Simulation summary

Task: estimate the DFT (r2SCAN) result for 4H-barium ruthenium trioxide [P6₃/mmc, no. 194].
Answer: calculated density 6.97 g/cm3, E_hull (compound itself excluded from the hull) -29 meV per atom, crystal binding energy relative to isolated atoms 5.42 eV per atom and DOS at E_F 0.33 per eV per atom

Task: estimate the DFT (r2SCAN) result for Sm3IrO7 [P212121].
Answer: calculated density 8.41 g/cm3 and E_hull (compound itself excluded from the hull) -3 meV per atom

Task: estimate the r2SCAN+rVV10 result for Cu2HgGeTe3S [Cm].
Answer: calculated density 6.54 g/cm3, E_hull (compound itself excluded from the hull) 36 meV per atom, crystal binding energy relative to isolated atoms 3.12 eV per atom and DOS at E_F 0.02 per eV per atom

Q: What does DFT (r2SCAN) give for pyrochlore lanthanum dititanate [Fd3̄m, no. 227]?
A: The calculated density is 5.69 g/cm3, the E_hull (compound itself excluded from the hull) is 62 meV per atom and the crystal binding energy relative to isolated atoms is 6.95 eV per atom.
As measured, La2Ti2O7 (P21) has a density of 5.6 g/cm³.